First-principles data

| Compound | System | Theory | Remark | Energy of the crystal that it was cut from relative to the bulk monoclinic (P21/c) phase [meV per cation] |
|---|---|---|---|---|
| a free-standing (201) film of 3 cation layers cut from antipolar orthorhombic (Pbca) HfO2 | indexed on a 10.0 × 5.2 × 5.0 Å cell, bare | LDA on r²SCAN+rVV10 geometries | not checked against measurements | 28.9 |